Calculated properties

Within harmonic transition-state theory on optB88-vdW//rev-vdW-DF2, the reaction NH3* → NH2* + H* on Mo(110) precovered with 4.5 N(CH3)2 per nm² (1.12 nm² cell) (remark: the same calculation in rev-vdW-DF2 missed its lab check on clean surfaces' barriers; the layer rearranges into a higher form than its reference, and a lower one may exist; the barrier may be too high, as the path starts above the reactants' lowest state) is found to have a decadic logarithm of the forward rate coefficient in s⁻¹ at 200 °C of 5.6, a decadic logarithm of the forward rate coefficient in s⁻¹ at 300 °C of 6.7, a decadic logarithm of the forward rate coefficient in s⁻¹ at 400 °C of 7.5 and a log10(k_rev/s⁻¹) at 300 °C, per site at unit coverages of -2.0.
Within harmonic transition-state theory on RPBE//rev-vdW-DF2, Al(CH3)3Cl* + RuCl(CO)3* → Ru(CH3)Cl(CO)3* + Al(CH3)2Cl* on Ru(0001) (remark: a bond is so stretched that an adsorbate may be little more than its pieces; close to its periodic image, so may depend on the cell's size; the barrier may be far too high, as the path may not begin at the reactant's lowest pose; the path may not begin at the reactant's pose; only an estimate, as no saddle converged) is found to have a log₁₀(k_1/s⁻¹), forward step, per site with θ = 1 for each adsorbed reactant, T = 200 °C of -8.6, a log₁₀(k_1/s⁻¹), forward step, per site with θ = 1 for each adsorbed reactant, T = 300 °C of -4.6 and a log₁₀(k_1/s⁻¹), forward step, per site with θ = 1 for each adsorbed reactant, T = 400 °C of -1.7.
the reaction Rh(Me-amd)(CO)* → Rh(CO)* + Me-amd* on Rh(111) (Me-amd: N,N'-dimethylacetamidinate) was studied in harmonic transition-state theory on r2SCAN+rVV10//rev-vdW-DF2 (remark: the same calculation in rev-vdW-DF2 missed its lab check on barriers; the slab's lower magnetic state isn't used), where its decadic logarithm of the forward rate coefficient in s⁻¹ at 200 °C equals 6.7, its decadic logarithm of the forward rate coefficient in s⁻¹ at 300 °C equals 7.9, its decadic logarithm of the forward rate coefficient in s⁻¹ at 400 °C equals 8.7 and its log10(k_rev/s⁻¹) at 300 °C, per site at unit coverages equals 11.9.
the surface dissociation step CH3CCHCCH3* + * → CH3CCHCCH2* + H* on Al/Rh-terminated RhAl(110) was studied in harmonic transition-state theory on r2SCAN+rVV10//rev-vdW-DF2 (remark: the same calculation in rev-vdW-DF2 missed its lab check on barriers), where its decadic logarithm of the forward rate coefficient in s⁻¹ at 200 °C equals 10.6, its decadic logarithm of the forward rate coefficient in s⁻¹ at 300 °C equals 10.7, its decadic logarithm of the forward rate coefficient in s⁻¹ at 400 °C equals 10.8 and its log10(k_rev/s⁻¹) at 300 °C, per site at unit coverages equals 7.7.
the surface reaction NH3(ads) + O(ads) → NH2(ads) + OH(ads) on Ir(211) was studied in harmonic transition-state theory on RPBE//rev-vdW-DF2 (remark: the barrier may be too low, as DFT didn't follow the whole path), where its log₁₀(k_1/s⁻¹), forward step, per site with θ = 1 for each adsorbed reactant, T = 200 °C equals 5.7, its log₁₀(k_1/s⁻¹), forward step, per site with θ = 1 for each adsorbed reactant, T = 300 °C equals 6.9, its log₁₀(k_1/s⁻¹), forward step, per site with θ = 1 for each adsorbed reactant, T = 400 °C equals 7.7 and its log10(k_rev/s⁻¹) at 300 °C, per site at unit coverages equals 5.1.